Simulation summary

PBE run on TiSiC2 (P63mc, hexagonal), neutral vacant carbon site (next to 3 Si and 1 Ti), 32-atom supercell (remark: doubtful: the moment doesn't fit the electron count, so bands are partly filled on this k-mesh) finished: net spin moment of the cell = 0.625 μB, largest spin moment on one atom = 0.088 μB
PBE run on Ta3Nb2C5 (R-3m, rhombohedral), neutral vacant tantalum site (site 1 of 2), 40-atom supercell finished: density of states within about 0.4 eV of the Fermi level = 0.312 states/eV per atom